Computed values

With r2SCAN+rVV10, we obtain for Rb₂NaInCl₆ (Fm-3m, cubic) a volume of 28 Å³/atom.

With r2SCAN, we obtain for Mg3CdS4 (P-43m) a volume of 23 Å³/atom.

With r2SCAN+rVV10, we obtain for 1T-GeTe₂ a volume of 28 Å³/atom.

With r2SCAN, we obtain for Ta2MoRe (Fm-3m) a volume of 16 Å³/atom.